{"compound": "Pb2Cd3SeTe4", "space_group": "Cm", "method": "evGW0@r²SCAN", "computed lowest direct bandgap [eV]": 1.872}
{"compound": "orthorhombic PbSiC2", "space_group": "Pmm2", "system": "P = 1.5 GPa", "method": "rev-vdW-DF2", "remark": "doubtful", "average Fermi velocity [10⁵ m/s]": 7.226}
{"compound": "rhombohedral Sn3Ge6C", "space_group": "R3m", "method": "PET-OMAD-S (machine-learned potential)", "elastic constant C44 [GPa]": 23.79, "Poisson's ratio (Hill)": 0.336, "polycrystalline P-wave velocity [km s⁻¹]": 3.870, "S-wave velocity of the polycrystalline material [km s⁻¹]": 1.925, "Debye characteristic temperature from elastic data [K]": 223.8}
{"compound": "tetragonal Ag2CaGe2", "space_group": "I4/mmm", "system": "biaxial ε∥ = +3%, (001) plane", "method": "TM", "remark": "doubtful: the cell isn't fully relaxed", "computed band gap [eV]": 0.0}